Calculations on TaRuNiAl (space group P4mm) with DFT-r2SCAN yield a B_0 of 207 GPa.
With DFT-PBEsol, we obtain for NiBe (space group Pm-3m, #221) a density of states within about 0.2 eV of the Fermi energy of 0.478 states/eV per atom, an average band velocity magnitude at E_F of 4.577 10⁵ m/s, a VRH shear modulus G of 99.90 GPa, a Young's modulus (Voigt–Reuss–Hill average) of 256.4 GPa, an elastic constant C11 of 270.3 GPa and an elastic constant C12 of 160.7 GPa. Measurements on it find a Young's modulus of 186 GPa (B2).